Simulation summary

1. Mg-Pt-Pd compound MgPt5Pd2 (I4/mmm, no. 139), (100) surface, 7.8 Å thick layer: SevenNet-0 (machine-learned potential) surface energy 1.57 J/m2
2. (110)-oriented Cu2AlTeSe2 surface (Cmc21, no. 36), 11.9 Å thick layer: MACE-MPA-0 (machine-learned potential) surface energy 0.30 J/m2